We ran LAK on r2SCAN geometries on an O atom (bonded to 1 In and 3 Zn; 2.82 Å from the defect) at an O vacancy (charge 0; the missing O was bonded to 2 In and 2 Zn; nearest metals In at 1.7 Å, Zn at 2.3 Å, In at 2.5 Å, Zn at 2.6 Å and Zn at 3.1 Å) in amorphous In-Zn oxide (In:Zn = 1:3) (remark: such values missed their lab check; a learned potential made the glass; it may ionize in a larger cell; includes a lasting rearrangement of the glass) and found that its electric quadrupole coupling constant C_Q of the O-17 nucleus is 1.80 MHz.
When an O atom (bonded to 1 In and 3 Zn at 1.91 to 2.18 Å) in a-In–Ga–Zn–O with cation ratio In:Ga:Zn = 1:1:4 (melt-quench model no. 3, without defects) is calculated with r2SCAN with semicore states (remark: such values missed their lab check; a learned potential made the glass), the electric quadrupole coupling constant C_Q of the O-17 nucleus is 2.04 MHz.
When an O atom (bonded to 3 In and 1 Zn at 2.12 to 2.32 Å) in a-In–Ga–Zn–O with cation ratio In:Ga:Zn = 10:1:1 (melt-quench model no. 1, without defects) is calculated with HSE06 on r2SCAN geometries (remark: such values missed their lab check; a learned potential made the glass; the sign means little, as η is near 1), the electric quadrupole coupling constant C_Q of the O-17 nucleus is 2.35 MHz.
When an O atom (bonded to 3 Ga; 2.85 Å from the defect) at an O vacancy holding two H (charge +2; as one H on metal and a hydroxyl; the missing O was bonded to 3 Ga; nearest metals Ga at 1.8 Å, Ga at 1.9 Å, Ga at 2.2 Å, Ga at 3.4 Å and Ga at 3.7 Å) in amorphous gallium zinc oxide with an atomic Ga:Zn ratio of 5:1 is calculated with r2SCAN meta-GGA (remark: such values missed their lab check; a learned potential made the glass), the electric quadrupole coupling constant C_Q of the O-17 nucleus is 4.88 MHz and the EFG tensor asymmetry is 0.45.
When an O atom (bonded to 2 In, 1 Ga and 1 Zn at 1.87 to 2.19 Å) in a-In–Ga–Zn–O with cation ratio In:Ga:Zn = 4:2:3 (melt-quench model no. 5, without defects) is calculated with r2SCAN with semicore states (remark: such values missed their lab check; a learned potential made the glass), the electric quadrupole coupling constant C_Q of the O-17 nucleus is -3.09 MHz.
We ran LAK on r2SCAN geometries on an O atom (bonded to 1 In, 1 Ga and 1 Zn at 1.81 to 2.07 Å) in melt-quenched amorphous InGaZnO4 (quench rate 270 K/ps) (melt-quench model no. 6, without defects) (remark: such values missed their lab check; a learned potential made the glass) and found that its electric quadrupole coupling constant C_Q of the O-17 nucleus is 4.68 MHz.
We ran r2SCAN meta-GGA on an O atom (bonded to 3 In and 1 Zn; 3.55 Å from the defect) at interstitial H (charge -1; as a hydroxyl; nearest metals In at 2.5 Å, Zn at 2.7 Å, In at 2.7 Å, In at 2.8 Å and In at 3.1 Å) in a-In–Ga–Zn–O with cation ratio In:Ga:Zn = 3:1:1 (remark: such values missed their lab check; a learned potential made the glass; it may ionize in a larger cell; metals trap two of the electrons, and in HSE06 such forms are almost never as stable as charge +1; includes a lasting rearrangement of the glass) and found that its electric quadrupole coupling constant C_Q of the O-17 nucleus is 2.73 MHz and its EFG tensor asymmetry is 0.43.
We ran r2SCAN with semicore states on an O atom (bonded to 1 In and 2 Ga at 1.85 to 2.10 Å) in a-In–Ga–Zn–O with cation ratio In:Ga:Zn = 1:2:1 (melt-quench model no. 4, without defects) (remark: such values missed their lab check; a learned potential made the glass) and found that its electric quadrupole coupling constant C_Q of the O-17 nucleus is 5.42 MHz.
We ran HSE06 on r2SCAN geometries on an O atom (bonded to 2 In and 1 Ga; 3.69 Å from the defect) at interstitial H (charge +1; as a hydroxyl; nearest metals Ga at 2.3 Å, Ga at 2.5 Å, Zn at 2.6 Å, In at 2.7 Å and Zn at 3.2 Å) in a-In–Ga–Zn–O with cation ratio In:Ga:Zn = 2:2:1 (remark: such values missed their lab check; a learned potential made the glass) and found that its electric quadrupole coupling constant C_Q of the O-17 nucleus is 3.05 MHz.
When an O atom (bonded to 3 In and 1 Zn; 3.27 Å from the defect) at interstitial H (charge +1; as a hydroxyl; nearest metals Ga at 2.5 Å, In at 2.6 Å, In at 2.6 Å, Zn at 2.8 Å and In at 2.9 Å) in a-In–Ga–Zn–O with cation ratio In:Ga:Zn = 2:1:1 is calculated with HSE06 on r2SCAN geometries (remark: such values missed their lab check; a learned potential made the glass), the electric quadrupole coupling constant C_Q of the O-17 nucleus is -3.86 MHz.
When an O atom (bonded to 1 Ga and 3 Zn; 2.91 Å from the defect) at an O vacancy (charge 0; the missing O was bonded to 2 Ga and 1 Zn; nearest metals Ga at 1.6 Å, Ga at 1.6 Å, Zn at 2.9 Å, Zn at 3.4 Å and Zn at 3.4 Å) in amorphous Ga-Zn oxide (Ga:Zn = 1:2) is calculated with r2SCAN meta-GGA (remark: such values missed their lab check; a learned potential made the glass; includes a lasting rearrangement of the glass), the electric quadrupole coupling constant C_Q of the O-17 nucleus is -2.19 MHz and the EFG tensor asymmetry is 0.53.
We ran LAK on r2SCAN geometries on an O atom (bonded to 2 In and 2 Zn; 3.14 Å from the defect) at an O vacancy (charge 0; the missing O was bonded to 1 Ga and 2 Zn; nearest metals Ga at 1.6 Å, Zn at 1.7 Å, Zn at 1.7 Å, Zn at 3.0 Å and Zn at 3.2 Å) in amorphous In-Ga-Zn oxide (In:Ga:Zn = 5:1:3) (remark: such values missed their lab check; a learned potential made the glass) and found that its electric quadrupole coupling constant C_Q of the O-17 nucleus is -2.48 MHz.
We ran r2SCAN meta-GGA on an O atom (bonded to 1 In and 2 Ga; to 1 In and 3 Ga without the defect; 2.20 Å from the defect) at an O vacancy holding two H (charge +2; as one H on metal and a hydroxyl; the missing O was bonded to 1 In and 2 Ga; nearest metals In at 2.0 Å, Ga at 2.2 Å, Ga at 2.2 Å, Ga at 3.2 Å and In at 3.3 Å) in amorphous indium gallium oxide with an atomic In:Ga ratio of 1:1 (remark: such values missed their lab check; a learned potential made the glass; the structure isn't a minimum in HSE06) and found that its electric quadrupole coupling constant C_Q of the O-17 nucleus is 4.22 MHz and its EFG tensor asymmetry is 0.89.
When an O atom (bonded to 2 Ga; to 4 Ga without the defect; 1.98 Å from the defect) at an O vacancy (charge +2; the missing O was bonded to 4 Ga; nearest metals Ga at 1.9 Å, Ga at 2.1 Å, Ga at 2.4 Å, Ga at 2.6 Å and Ga at 3.1 Å) in a-Ga2O3 is calculated with r2SCAN meta-GGA (remark: such values missed their lab check; a learned potential made the glass), the electric quadrupole coupling constant C_Q of the O-17 nucleus is 4.90 MHz and the EFG tensor asymmetry is 0.46.
When an O atom (bonded to 1 In, 1 Ga and 1 Zn; 2.80 Å from the defect) at an O vacancy holding one H (charge +1; as H on metal; the missing O was bonded to 2 In, 1 Ga and 1 Zn; nearest metals Ga at 1.8 Å, In at 2.1 Å, Zn at 2.5 Å, In at 2.5 Å and In at 3.6 Å) in amorphous In-Ga-Zn oxide (In:Ga:Zn = 2:3:1) is calculated with r2SCAN meta-GGA (remark: such values missed their lab check; a learned potential made the glass), the electric quadrupole coupling constant C_Q of the O-17 nucleus is 5.02 MHz and the EFG tensor asymmetry is 0.69.
When an O atom (bonded to 2 In and 1 Ga; 2.03 Å from the defect) at an O vacancy (charge 0; the missing O was bonded to 4 In; nearest metals In at 1.9 Å, In at 2.1 Å, In at 2.2 Å, Ga at 3.3 Å and In at 3.6 Å) in amorphous In-Ga oxide (In:Ga = 1:2) is calculated with LAK on r2SCAN geometries (remark: such values missed their lab check; a learned potential made the glass), the electric quadrupole coupling constant C_Q of the O-17 nucleus is 4.64 MHz.
When an O atom (neighbours Zn at 1.89 Å (which has 4 O), In at 2.06 Å (5 O), In at 2.14 Å (5 O), In at 2.52 Å (6 O); 3.4 Å from the defect) at an O vacancy (charge 0; the missing O was bonded to 2 In, 1 Ga and 1 Zn; nearest metals In at 1.5 Å, In at 1.7 Å, Ga at 2.3 Å, Zn at 2.9 Å and Ga at 3.4 Å) in a-In–Ga–Zn–O with cation ratio In:Ga:Zn = 3:1:2 is calculated with LAK on r2SCAN geometries (remark: such values missed their lab check; a learned potential made the glass; includes a lasting rearrangement of the glass; the sign means little, as η is near 1), the electric quadrupole coupling constant C_Q of the O-17 nucleus is 2.10 MHz and the EFG tensor asymmetry is 0.98.
When an O atom (of a hydroxyl; neighbours Ga at 1.90 Å (which has 5 O), Ga at 2.00 Å (6 O); H at 0.963 Å; 0.96 Å from the defect) at interstitial H (charge -1; as a hydroxyl; nearest metals Ga at 2.4 Å, Ga at 2.4 Å, Ga at 2.5 Å, In at 2.7 Å and In at 2.9 Å) in a-In–Ga–Zn–O with cation ratio In:Ga:Zn = 1:4:1 is calculated with r2SCAN meta-GGA (remark: such values missed their lab check; a learned potential made the glass; metals trap two of the electrons, and in HSE06 such forms are almost never as stable as charge +1; includes a lasting rearrangement of the glass; the sign means little, as η is near 1), the electric quadrupole coupling constant C_Q of the O-17 nucleus is 7.61 MHz and the EFG tensor asymmetry is 0.81.
When an O atom (neighbours Zn at 2.06 Å (which has 4 O), Zn at 2.07 Å (5 O), In at 2.07 Å (5 O), In at 2.19 Å (5 O); 2.52 Å from the defect) at an O vacancy (charge +2; the missing O was bonded to 3 In and 1 Zn; nearest metals Zn at 2.1 Å, In at 2.4 Å, In at 2.6 Å, In at 2.7 Å and Zn at 2.8 Å) in amorphous indium zinc oxide with an atomic In:Zn ratio of 1:1 is calculated with HSE06 on r2SCAN geometries (remark: such values missed their lab check; a learned potential made the glass), the electric quadrupole coupling constant C_Q of the O-17 nucleus is 2.40 MHz and the EFG tensor asymmetry is 0.70.
When an O atom (bonded to 2 In and 2 Zn; 2.91 Å from the defect) at an O vacancy holding two H (charge 0; as two H on metals; the missing O was bonded to 3 In; nearest metals In at 2.0 Å, In at 2.4 Å, In at 2.5 Å, In at 2.6 Å and In at 3.1 Å) in a-In–Ga–Zn–O with cation ratio In:Ga:Zn = 5:1:6 is calculated with LAK on r2SCAN geometries (remark: such values missed their lab check; a learned potential made the glass; includes a lasting rearrangement of the glass), the electric quadrupole coupling constant C_Q of the O-17 nucleus is 1.15 MHz.
When an O atom (bonded to 3 Ga and 1 Zn; to 2 Ga and 1 Zn without the defect; 2.13 Å from the defect) at an O vacancy holding one H (charge +1; as H on metal; the missing O was bonded to 3 Ga; nearest metals Ga at 1.8 Å, Ga at 2.0 Å, Ga at 2.3 Å, Zn at 3.2 Å and Ga at 3.3 Å) in amorphous gallium zinc oxide with an atomic Ga:Zn ratio of 2:1 is calculated with HSE06 on r2SCAN geometries (remark: such values missed their lab check; a learned potential made the glass; the sign means little, as η is near 1), the electric quadrupole coupling constant C_Q of the O-17 nucleus is 3.98 MHz.
When an O atom (bonded to 1 In and 3 Zn; 3.52 Å from the defect) at interstitial H (charge +1; as a hydroxyl; nearest metals Ga at 2.3 Å, Zn at 2.4 Å, Zn at 2.5 Å, Zn at 2.6 Å and In at 3.1 Å) in a-In–Ga–Zn–O with cation ratio In:Ga:Zn = 1:1:2 is calculated with LAK on r2SCAN geometries (remark: such values missed their lab check; a learned potential made the glass), the electric quadrupole coupling constant C_Q of the O-17 nucleus is 2.17 MHz.
When an O atom (bonded to 1 In and 3 Zn; 3.21 Å from the defect) at an O vacancy (charge 0; the missing O was bonded to 4 Zn; nearest metals Zn at 1.4 Å, Zn at 1.7 Å, Zn at 2.1 Å, Zn at 2.5 Å and Zn at 3.6 Å) in amorphous indium zinc oxide with an atomic In:Zn ratio of 1:5 is calculated with HSE06 on r2SCAN geometries (remark: such values missed their lab check; a learned potential made the glass), the electric quadrupole coupling constant C_Q of the O-17 nucleus is 2.33 MHz.
When an O atom (bonded to 4 Zn; 3.48 Å from the defect) at an O vacancy (charge +2; the missing O was bonded to 4 Zn; nearest metals Zn at 2.3 Å, Zn at 2.7 Å, Zn at 2.8 Å, Zn at 3.4 Å and Zn at 3.7 Å) in amorphous gallium zinc oxide with an atomic Ga:Zn ratio of 1:5 is calculated with HSE06 on r2SCAN geometries (remark: such values missed their lab check; a learned potential made the glass), the electric quadrupole coupling constant C_Q of the O-17 nucleus is 2.16 MHz.
We ran r2SCAN meta-GGA on an O atom (bonded to 4 In; 2.86 Å from the defect) at an O vacancy (charge +2; the missing O was bonded to 3 In; nearest metals In at 2.0 Å, In at 2.3 Å, In at 2.7 Å, In at 3.2 Å and In at 3.3 Å) in amorphous indium zinc oxide with an atomic In:Zn ratio of 5:1 (remark: such values missed their lab check; a learned potential made the glass) and found that its electric quadrupole coupling constant C_Q of the O-17 nucleus is -1.54 MHz and its EFG tensor asymmetry is 0.36.